We ran HSE (25% exact exchange in Si, 33% in Ge) defect energies with mass action on germanium containing 10^19.8 gallium atoms per cm³ and grown at 600 °C (remark: an upper limit) and found that its log10 of the compensating charge density in e/cm³ is 12.